At the LDA on r²SCAN+rVV10 geometries level, K-for-Pb substitution at the (100) 180° domain wall of tetragonal PbTiO3 (under SrTiO3 epitaxial constraint on a and b, charge state -1, defect at (0, 0, 0) in paraelectric-cell coordinates, wall area per defect 65 Å², wall advancing as a flat plane) (remark: not checked against measurements; uncorrected for its images' field, which can attract the wall; may not be converged with the cell's length) shows an easier-direction activation barrier for a domain-wall step across the defect of 0.273 eV, a ΔE‡ of the domain-wall step through the defect, harder direction of 0.417 eV, a largest overall uphill energy for the domain wall to get past the defect, easier of the two directions of 0.531 eV and a highest overall energy barrier for domain-wall motion past the defect in the harder direction of 0.532 eV.
At the r²SCAN on r²SCAN+rVV10 geometries level, a vacancy of N at the 180° domain wall on (21-30) in wurtzite AlN (an IDB* with a kink every 2½ cells, whose step moves those kinks, at +2% biaxial strain across the polar axis, charge +1, one defect per 82 Å² of wall) (remark: not checked against measurements; uncorrected for its images' field, which can attract the wall) shows an easier-direction activation barrier for a domain-wall step across the defect of 0.538 eV, a ΔE‡ of the domain-wall step through the defect, harder direction of 0.539 eV, a largest overall uphill energy for the domain wall to get past the defect, easier of the two directions of 1.029 eV and a highest overall energy barrier for domain-wall motion past the defect in the harder direction of 1.060 eV.
At the r²SCAN on r²SCAN+rVV10 geometries level, a proton bound to N at the 180° domain wall on (21-30) in wurtzite AlN (an IDB* with a kink every 2½ cells, whose step moves those kinks, charge +1, one defect per 82 Å² of wall) (remark: not checked against measurements; the defect partly reverses its neighbours; uncorrected for its images' field, which can attract the wall) shows an easier-direction activation barrier for a domain-wall step across the defect of 0.777 eV, a ΔE‡ of the domain-wall step through the defect, harder direction of 0.779 eV, a largest overall uphill energy for the domain wall to get past the defect, easier of the two directions of 1.573 eV and a highest overall energy barrier for domain-wall motion past the defect in the harder direction of 1.677 eV.
At the HSE06 on r²SCAN+rVV10 geometries level, wurtzite GaN with Nb replacing Ga at the 180° domain wall on (10-10) (zigzag inversion domain boundary (IDB*), charge state q = +2, one defect per 99 Å² of wall, planar wall motion) (remark: not checked against measurements; uncorrected for its images' field, which can attract the wall) shows an easier-direction activation barrier for a domain-wall step across the defect of 2.710 eV, a ΔE‡ of the domain-wall step through the defect, harder direction of 2.911 eV, a largest overall uphill energy for the domain wall to get past the defect, easier of the two directions of 3.627 eV and a highest overall energy barrier for domain-wall motion past the defect in the harder direction of 3.696 eV.
According to r²SCAN on r²SCAN+rVV10 geometries, Be in place of Al at the 180° domain wall on (10-10) in wurtzite AlN (the zigzag inversion boundary IDB*, charge -1, one defect per 93 Å² of wall, wall moving held flat) (remark: not checked against measurements; uncorrected for its images' field, which can attract the wall) has an easier-direction activation barrier for a domain-wall step across the defect of 2.764 eV, a ΔE‡ of the domain-wall step through the defect, harder direction of 2.963 eV, a largest overall uphill energy for the domain wall to get past the defect, easier of the two directions of 3.270 eV and a highest overall energy barrier for domain-wall motion past the defect in the harder direction of 3.270 eV.
According to r²SCAN+rVV10, Sc in place of Al paired with a vacancy of N at the 180° domain wall on (21-30) in wurtzite AlN (an IDB* with a kink every 2½ cells, whose step moves those kinks, charge +1, defect at (0.333, 0.667, 0) and (0.333, 0.667, -0.5) of the non-polar parent's cell, one defect per 82 Å² of wall) (remark: not checked against measurements; uncorrected for its images' field, which can attract the wall) has an easier-direction activation barrier for a domain-wall step across the defect of 0.580 eV, a ΔE‡ of the domain-wall step through the defect, harder direction of 0.621 eV, a largest overall uphill energy for the domain wall to get past the defect, easier of the two directions of 1.358 eV and a highest overall energy barrier for domain-wall motion past the defect in the harder direction of 1.512 eV.
At the r²SCAN on r²SCAN+rVV10 geometries level, Ba-for-Pb substitution at the (100) 180° domain wall of tetragonal PbTiO3 (under SrTiO3 epitaxial constraint on a and b, charge state 0, defect at (0, 0, 0) in paraelectric-cell coordinates, wall area per defect 65 Å², wall advancing as a flat plane) (remark: not checked against measurements) shows an easier-direction activation barrier for a domain-wall step across the defect of 0.252 eV, a ΔE‡ of the domain-wall step through the defect, harder direction of 0.394 eV, a largest overall uphill energy for the domain wall to get past the defect, easier of the two directions of 0.504 eV, a highest overall energy barrier for domain-wall motion past the defect in the harder direction of 0.505 eV and a domain-wall motion barrier without the defect, for the same wall area of 0.331 eV.
According to HSE06 on r²SCAN+rVV10 geometries, wurtzite GaN with B replacing Ga at the 180° domain wall on (21-30) (IDB* inversion domain boundary, kinks every 2½ unit cells, wall step by motion of these kinks, defect charge 0, 1 defect per 87 Å² of wall) (remark: not checked against measurements) has an easier-direction activation barrier for a domain-wall step across the defect of 0.999 eV, a ΔE‡ of the domain-wall step through the defect, harder direction of 1.001 eV, a largest overall uphill energy for the domain wall to get past the defect, easier of the two directions of 1.419 eV, a highest overall energy barrier for domain-wall motion past the defect in the harder direction of 1.419 eV and a domain-wall motion barrier without the defect, for the same wall area of 1.137 eV.
At the HSE06 on r²SCAN+rVV10 geometries level, Ga in place of Zn at the 180° domain wall on (11-20) in wurtzite ZnO (the armchair inversion boundary, charge +1, one defect per 116 Å² of wall, wall moving held flat) (remark: not checked against measurements; uncorrected for its images' field, which can attract the wall) shows an easier-direction activation barrier for a domain-wall step across the defect of 1.026 eV, a ΔE‡ of the domain-wall step through the defect, harder direction of 1.026 eV, a largest overall uphill energy for the domain wall to get past the defect, easier of the two directions of 1.041 eV and a highest overall energy barrier for domain-wall motion past the defect in the harder direction of 1.042 eV.
According to LDA on r²SCAN+rVV10 geometries, an Al_Hf + V_O complex at the (010)-plane 180° domain wall in Pca2₁ orthorhombic HfO2 (X2^- mode changes sign across the DW, polar layers unshifted (locally Pbca), q = +1, pair at (0, 0, 0) and (-0.25, -0.25, -0.25) in the nonpolar reference cell, O_3c site, 1 pair/53 Å² of DW, DW motion by O shifts across the cation plane) (remark: not checked against measurements; the defect partly reverses its neighbours; the defect changes its form as the wall passes; a layer can be half reversed, so the wall's places are only nominal; uncorrected for its images' field, which can attract the wall) has an easier-direction activation barrier for a domain-wall step across the defect of 0.795 eV, a ΔE‡ of the domain-wall step through the defect, harder direction of 0.898 eV, a largest overall uphill energy for the domain wall to get past the defect, easier of the two directions of 1.098 eV and a highest overall energy barrier for domain-wall motion past the defect in the harder direction of 1.258 eV.
According to PBEsol on r²SCAN+rVV10 geometries, La in place of Hf paired with a vacancy of O at the 180° domain wall on (010) in polar orthorhombic (Pca21) HfO2 (with the tetragonal pattern reversed and the polar layers in register, which is locally Pbca, charge +1, defect at (0, 0, 0) and (-0.25, -0.25, 0.25) of the non-polar parent's cell, 3-fold O site, one defect per 53 Å² of wall, wall moving with oxygen crossing the cation plane) (remark: not checked against measurements; uncorrected for its images' field, which can attract the wall) has an easier-direction activation barrier for a domain-wall step across the defect of 0.557 eV, a ΔE‡ of the domain-wall step through the defect, harder direction of 0.577 eV, a largest overall uphill energy for the domain wall to get past the defect, easier of the two directions of 1.024 eV and a highest overall energy barrier for domain-wall motion past the defect in the harder direction of 1.024 eV.
According to PBEsol on r²SCAN+rVV10 geometries, Si in place of Ga at the 180° domain wall on (21-30) in wurtzite GaN (an IDB* with a kink every 2½ cells, whose step moves those kinks, charge +1, one defect per 87 Å² of wall) (remark: not checked against measurements; uncorrected for its images' field, which can attract the wall) has an easier-direction activation barrier for a domain-wall step across the defect of 1.521 eV, a ΔE‡ of the domain-wall step through the defect, harder direction of 1.522 eV, a largest overall uphill energy for the domain wall to get past the defect, easier of the two directions of 1.521 eV and a highest overall energy barrier for domain-wall motion past the defect in the harder direction of 1.579 eV.
At the PBEsol on r²SCAN+rVV10 geometries level, Ce dopant on the Hf site at the 180° (010) domain wall in orthorhombic Pca2_1 HfO2 (wall without tetragonal-mode reversal or polar-layer shift, moving with O kept inside its cation tetrahedron, one q = 0 defect per 53 Å² of wall, located at (0, 0, 0) in the non-polar parent cell) (remark: not checked against measurements) shows an easier-direction activation barrier for a domain-wall step across the defect of 0.022 eV, a ΔE‡ of the domain-wall step through the defect, harder direction of 0.297 eV, a largest overall uphill energy for the domain wall to get past the defect, easier of the two directions of 0.486 eV, a highest overall energy barrier for domain-wall motion past the defect in the harder direction of 0.509 eV and a domain-wall motion barrier without the defect, for the same wall area of 0.234 eV.
At the r²SCAN on r²SCAN+rVV10 geometries level, Zr dopant on the Hf site at the 180° (010) domain wall in orthorhombic Pca2_1 HfO2 (DW type: locally Pbca with tetragonal pattern inverted and no polar-layer offset, charge: 0, defect position in nonpolar parent cell: (0, 0, 0), DW area per defect: 53 Å², DW motion: O through the cation plane) (remark: not checked against measurements) shows an easier-direction activation barrier for a domain-wall step across the defect of 0.858 eV, a ΔE‡ of the domain-wall step through the defect, harder direction of 0.864 eV, a largest overall uphill energy for the domain wall to get past the defect, easier of the two directions of 0.863 eV, a highest overall energy barrier for domain-wall motion past the defect in the harder direction of 0.864 eV and a domain-wall motion barrier without the defect, for the same wall area of 0.856 eV.
At the HSE06 on r²SCAN+rVV10 geometries level, Si dopant on the Hf site at the 180° (010) domain wall in orthorhombic Pca2_1 HfO2 (with the tetragonal pattern reversed and the polar layers in register, which is locally Pbca, at +1% biaxial strain across the polar axis, charge 0, defect at (0, 0, 0) of the non-polar parent's cell, one defect per 53 Å² of wall, wall moving with oxygen crossing the cation plane) (remark: not checked against measurements; a lower path may be missing) shows an easier-direction activation barrier for a domain-wall step across the defect of 0.848 eV, a ΔE‡ of the domain-wall step through the defect, harder direction of 1.176 eV, a largest overall uphill energy for the domain wall to get past the defect, easier of the two directions of 1.638 eV and a highest overall energy barrier for domain-wall motion past the defect in the harder direction of 1.639 eV.
At the HSE06 on r²SCAN+rVV10 geometries level, a (10-10) 180° domain wall decorated with an oxygen vacancy in wurtzite ZnO (zigzag inversion domain boundary (IDB*), charge state q = 0, one defect per 101 Å² of wall, planar wall motion) (remark: not checked against measurements) shows an easier-direction activation barrier for a domain-wall step across the defect of 1.388 eV, a ΔE‡ of the domain-wall step through the defect, harder direction of 1.396 eV, a largest overall uphill energy for the domain wall to get past the defect, easier of the two directions of 1.549 eV, a highest overall energy barrier for domain-wall motion past the defect in the harder direction of 1.549 eV and a domain-wall motion barrier without the defect, for the same wall area of 1.474 eV.
According to LDA on r²SCAN+rVV10 geometries, a vacancy of N at the 180° domain wall on (10-10) in wurtzite GaN (the zigzag inversion boundary IDB*, charge +3, one defect per 99 Å² of wall, wall moving held flat) (remark: not checked against measurements; one structure has almost no gap; uncorrected for its images' field, which can attract the wall) has an easier-direction activation barrier for a domain-wall step across the defect of 2.304 eV, a ΔE‡ of the domain-wall step through the defect, harder direction of 3.033 eV, a largest overall uphill energy for the domain wall to get past the defect, easier of the two directions of 3.939 eV and a highest overall energy barrier for domain-wall motion past the defect in the harder direction of 3.943 eV.
According to PBEsol on r²SCAN+rVV10 geometries, wurtzite AlN with Hf replacing Al at the 180° domain wall on (21-30) (IDB*, 1 kink/2½ cells, kinks shift with the DW step, ε_biaxial = +2% ⊥ polar axis, q = +1, 1 defect/82 Å² of DW) (remark: not checked against measurements; uncorrected for its images' field, which can attract the wall) has an easier-direction activation barrier for a domain-wall step across the defect of 0.520 eV, a ΔE‡ of the domain-wall step through the defect, harder direction of 0.526 eV, a largest overall uphill energy for the domain wall to get past the defect, easier of the two directions of 0.866 eV and a highest overall energy barrier for domain-wall motion past the defect in the harder direction of 0.882 eV.
According to r²SCAN on r²SCAN+rVV10 geometries, Hf-for-Ti substitution at the (100) 180° domain wall of tetragonal BaTiO3 (under SrTiO3 epitaxial constraint on a and b, charge state 0, defect at (0.5, 0.5, 0.5) in paraelectric-cell coordinates, wall area per defect 65 Å², wall advancing as a flat plane) (remark: not checked against measurements) has an easier-direction activation barrier for a domain-wall step across the defect of 0.173 eV, a ΔE‡ of the domain-wall step through the defect, harder direction of 0.173 eV, a largest overall uphill energy for the domain wall to get past the defect, easier of the two directions of 0.338 eV, a highest overall energy barrier for domain-wall motion past the defect in the harder direction of 0.338 eV and a domain-wall motion barrier without the defect, for the same wall area of 0.312 eV.
At the PBEsol on r²SCAN+rVV10 geometries level, N in place of O at the 180° domain wall on (100) in tetragonal PbTiO3 (with a and b clamped to SrTiO3, charge -1, defect at (0, 0.5, 0.5) of the non-polar parent's cell, one defect per 65 Å² of wall, wall moving held flat) (remark: not checked against measurements; uncorrected for its images' field, which can attract the wall) shows an easier-direction activation barrier for a domain-wall step across the defect of 0.274 eV, a ΔE‡ of the domain-wall step through the defect, harder direction of 0.305 eV, a largest overall uphill energy for the domain wall to get past the defect, easier of the two directions of 0.357 eV and a highest overall energy barrier for domain-wall motion past the defect in the harder direction of 0.357 eV.
According to PBEsol on r²SCAN+rVV10 geometries, Zr dopant on the Hf site at the 180° (010) domain wall in orthorhombic Pca2_1 Hf0.5Zr0.5O2 (same tetragonal pattern in both domains, no polar-layer offset, cation species alternating by plane along [001], defect charge 0, site (0, 0, 0) of the nonpolar parent cell, wall area per defect 53 Å², wall moving by the shift-inside path (O stays within its cation tetrahedron)) (remark: not checked against measurements) has an easier-direction activation barrier for a domain-wall step across the defect of 0.092 eV, a ΔE‡ of the domain-wall step through the defect, harder direction of 0.117 eV, a largest overall uphill energy for the domain wall to get past the defect, easier of the two directions of 0.146 eV, a highest overall energy barrier for domain-wall motion past the defect in the harder direction of 0.150 eV and a domain-wall motion barrier without the defect, for the same wall area of 0.127 eV.
At the PBEsol on r²SCAN+rVV10 geometries level, a vacancy of O at the 180° domain wall on (100) in polar orthorhombic (Pca21) HfO2 (with the tetragonal pattern kept and the polar layers in register, charge 0, defect at (0.25, 0.25, 0.25) of the non-polar parent's cell, 4-fold O site, one defect per 51 Å² of wall, wall moving with oxygen staying in its cation tetrahedron) (remark: not checked against measurements; the fixed cell favours places midway through a step; depends on the cell's width) shows an easier-direction activation barrier for a domain-wall step across the defect of 0.285 eV, a ΔE‡ of the domain-wall step through the defect, harder direction of 0.318 eV, a largest overall uphill energy for the domain wall to get past the defect, easier of the two directions of 0.373 eV and a highest overall energy barrier for domain-wall motion past the defect in the harder direction of 0.408 eV.
At the HSE06 on r²SCAN+rVV10 geometries level, wurtzite AlN with Ta replacing Al at the 180° domain wall on (10-10) (zigzag inversion domain boundary (IDB*), charge state q = +2, one defect per 93 Å² of wall, planar wall motion) (remark: not checked against measurements; uncorrected for its images' field, which can attract the wall) shows an easier-direction activation barrier for a domain-wall step across the defect of 2.566 eV, a ΔE‡ of the domain-wall step through the defect, harder direction of 2.747 eV, a largest overall uphill energy for the domain wall to get past the defect, easier of the two directions of 3.198 eV and a highest overall energy barrier for domain-wall motion past the defect in the harder direction of 3.288 eV.
According to r²SCAN+rVV10, Pb dopant on the Hf site at the 180° (010) domain wall in orthorhombic Pca2_1 Hf0.5Zr0.5O2 (Pbca-type DW (tetragonal-mode reversal, no polar-layer shift), alternating (001) cation planes, charge state 0, defect site (0, 0, 0) of the nonpolar parent, 53 Å² of DW per defect, DW migration with O crossing the cation plane) (remark: not checked against measurements) has an easier-direction activation barrier for a domain-wall step across the defect of 0.793 eV, a ΔE‡ of the domain-wall step through the defect, harder direction of 0.826 eV, a largest overall uphill energy for the domain wall to get past the defect, easier of the two directions of 0.812 eV, a highest overall energy barrier for domain-wall motion past the defect in the harder direction of 0.826 eV and a domain-wall motion barrier without the defect, for the same wall area of 0.743 eV.
According to LDA on r²SCAN+rVV10 geometries, H in place of O at the 180° domain wall on (010) in polar orthorhombic (Pca21) HfO2 (with the tetragonal pattern reversed and the polar layers in register, which is locally Pbca, charge +1, defect at (0.25, 0.25, 0.25) of the non-polar parent's cell, 4-fold O site, one defect per 53 Å² of wall, wall moving with oxygen crossing the cation plane) (remark: not checked against measurements; uncorrected for its images' field, which can attract the wall) has an easier-direction activation barrier for a domain-wall step across the defect of 0.993 eV, a ΔE‡ of the domain-wall step through the defect, harder direction of 1.005 eV, a largest overall uphill energy for the domain wall to get past the defect, easier of the two directions of 1.024 eV and a highest overall energy barrier for domain-wall motion past the defect in the harder direction of 1.024 eV.
At the r²SCAN+rVV10 level, wurtzite AlN with O replacing N at the 180° domain wall on (10-10) (zigzag inversion domain boundary (IDB*), charge state q = +1, one defect per 185 Å² of wall, planar wall motion) (remark: not checked against measurements; uncorrected for its images' field, which can attract the wall) shows an easier-direction activation barrier for a domain-wall step across the defect of 5.566 eV, a ΔE‡ of the domain-wall step through the defect, harder direction of 5.779 eV, a largest overall uphill energy for the domain wall to get past the defect, easier of the two directions of 6.170 eV and a highest overall energy barrier for domain-wall motion past the defect in the harder direction of 6.170 eV.
According to PBEsol on r²SCAN+rVV10 geometries, the Fe_Ti–V_O defect complex at the 180° (100) domain wall in tetragonal BaTiO3 (ab plane clamped to a SrTiO3 substrate, net defect charge +1, positions (0.5, 0.5, 0.5) and (0.5, 0.5, 0) in the non-polar parent unit cell, 65 Å² of wall per defect pair, wall kept flat as it moves) (remark: not checked against measurements; the defect partly reverses its neighbours; uncorrected for its images' field, which can attract the wall) has an easier-direction activation barrier for a domain-wall step across the defect of 0.146 eV, a ΔE‡ of the domain-wall step through the defect, harder direction of 0.148 eV, a largest overall uphill energy for the domain wall to get past the defect, easier of the two directions of 0.337 eV and a highest overall energy barrier for domain-wall motion past the defect in the harder direction of 0.360 eV.
At the LDA on r²SCAN+rVV10 geometries level, Si in place of Al at the 180° domain wall on (10-10) in wurtzite AlN (the zigzag inversion boundary IDB*, charge +1, one defect per 185 Å² of wall, wall moving held flat) (remark: not checked against measurements; uncorrected for its images' field, which can attract the wall) shows an easier-direction activation barrier for a domain-wall step across the defect of 5.837 eV, a ΔE‡ of the domain-wall step through the defect, harder direction of 5.981 eV, a largest overall uphill energy for the domain wall to get past the defect, easier of the two directions of 5.886 eV and a highest overall energy barrier for domain-wall motion past the defect in the harder direction of 5.981 eV.
According to PBEsol on r²SCAN+rVV10 geometries, wurtzite ZnO with Sr replacing Zn at the 180° domain wall on (21-30) (IDB* inversion domain boundary, kinks every 2½ unit cells, wall step by motion of these kinks, defect charge 0, 1 defect per 89 Å² of wall) (remark: not checked against measurements) has an easier-direction activation barrier for a domain-wall step across the defect of 0.381 eV, a ΔE‡ of the domain-wall step through the defect, harder direction of 0.392 eV, a largest overall uphill energy for the domain wall to get past the defect, easier of the two directions of 0.663 eV, a highest overall energy barrier for domain-wall motion past the defect in the harder direction of 0.679 eV and a domain-wall motion barrier without the defect, for the same wall area of 0.482 eV.
According to r²SCAN+rVV10, wurtzite AlN with As replacing N at the 180° domain wall on (11-20) (a-plane (armchair) inversion domain boundary, q = 0, one defect in every 107 Å² of boundary, no bowing during motion) (remark: not checked against measurements) has an easier-direction activation barrier for a domain-wall step across the defect of 1.794 eV, a ΔE‡ of the domain-wall step through the defect, harder direction of 1.794 eV, a largest overall uphill energy for the domain wall to get past the defect, easier of the two directions of 2.243 eV, a highest overall energy barrier for domain-wall motion past the defect in the harder direction of 2.243 eV and a domain-wall motion barrier without the defect, for the same wall area of 2.042 eV.
At the PBEsol on r²SCAN+rVV10 geometries level, Nd dopant on the Hf site at the 180° (010) domain wall in orthorhombic Pca2_1 Hf0.5Zr0.5O2 (Pbca-type DW (tetragonal-mode reversal, no polar-layer shift), alternating (001) cation planes, charge state -1, defect site (0, 0, 0) of the nonpolar parent, 53 Å² of DW per defect, DW migration with O crossing the cation plane) (remark: not checked against measurements; uncorrected for its images' field, which can attract the wall) shows an easier-direction activation barrier for a domain-wall step across the defect of 0.755 eV, a ΔE‡ of the domain-wall step through the defect, harder direction of 0.826 eV, a largest overall uphill energy for the domain wall to get past the defect, easier of the two directions of 0.821 eV and a highest overall energy barrier for domain-wall motion past the defect in the harder direction of 0.881 eV.
At the r²SCAN+rVV10 level, Gd in place of Hf at the 180° domain wall on (010) in polar orthorhombic (Pca21) Hf0.5Zr0.5O2 (with the tetragonal pattern reversed and the polar layers in register, which is locally Pbca, cations ordered in planes that alternate along c, charge -1, defect at (0, 0, 0) of the non-polar parent's cell, one defect per 53 Å² of wall, wall moving with oxygen crossing the cation plane) (remark: not checked against measurements; uncorrected for its images' field, which can attract the wall) shows an easier-direction activation barrier for a domain-wall step across the defect of 0.801 eV, a ΔE‡ of the domain-wall step through the defect, harder direction of 0.857 eV, a largest overall uphill energy for the domain wall to get past the defect, easier of the two directions of 0.814 eV and a highest overall energy barrier for domain-wall motion past the defect in the harder direction of 0.865 eV.